Computed values

zinc-blende carborundum, cobalt incorporated on the silicon sublattice (Co_Si), 3C structure, Q = -2, electron spin 3/2, defect symmetry roughly Td (-43m) | hybrid DFT (HSE06) | total net spin on carbon atoms: 0.34 electrons | total net spin on cobalt atoms: 2.46 electrons | total net spin on silicon atoms: 0.20 electrons